Simulation summary

BaAuSnSb (space group Cmcm); r²SCAN+rVV10; calculated band-gap energy: 0.00 eV
Mg2Ga (space group Pnma); r2SCAN; width of the spectral range with hyperbolic behavior: 0.00 eV; C* value in CIELAB colour space: 2; lightness in CIE L*a*b* colour space: 90; redness (a*): -1; CIELAB b*: -2; minimum plasma frequency over polarization directions: 5.39 eV